With DFT-PBEsol, we obtain for AgPN2 (I-42d) a bulk modulus B of 200 GPa. With DFT-r2SCAN, we obtain for MgCdSi₂As₄ (I4̄) a bulk modulus B of 68 GPa. Calculations on Cr3MnGa2 (P4mm) with HSE03 yield a bulk modulus B of 214 GPa. With DFT-PBEsol, we obtain for CaMg₃Rh₄N₄ (calcium magnesium rhodium nitride) (I4̄2m) a bulk modulus B of 138 GPa. Calculations on LiLaS₂ (lithium lanthanum sulfide) (I4₁/amd) with DFT-PBEsol yield a bulk modulus B of 47 GPa. Calculations on Cd₃Zn₄S₆Se (R3m) with PET-MAD-S 1.6 (machine-learned potential) yield a bulk modulus B of 64 GPa. Calculations on Na₂KAt₃ (P3̄m1) with PET-MAD-S 1.6 (machine-learned potential) yield a bulk modulus B of 11 GPa. With GFN1-xTB (tight binding), we obtain for Al₃P₂As (P3m1) a bulk modulus B of 69 GPa. Calculations on AlGaNAs (Pmc2₁) with DFT-PBEsol yield a bulk modulus B of 114 GPa. With MACE-MPA-0 (machine-learned potential), we obtain for intermetallic SrIn₂Ag₃ (P6/mmm) a bulk modulus B of 48 GPa. With BEEF-vdW, we obtain for HfReSe₂Te₂ (P6̄m2) a bulk modulus B of 24 GPa. With DFT-PBEsol, we obtain for Ti₆TaSiC₄ (P6̄m2) a bulk modulus B of 193 GPa. Calculations on La₂VAsO₈ (I4̄m2) with DFT-PBEsol yield a bulk modulus B of 116 GPa. Calculations on ZrTa₂Ge₂Si₄ (C222) with MACE-MPA-0 (machine-learned potential) yield a bulk modulus B of 193 GPa. With PET-OMAD-S (machine-learned potential), we obtain for In₃Ga₂AsSb₄ (R3m) a bulk modulus B of 44 GPa. Calculations on intermetallic Ba₄MgSn (P4/mmm) with HISS yield a bulk modulus B of 14 GPa.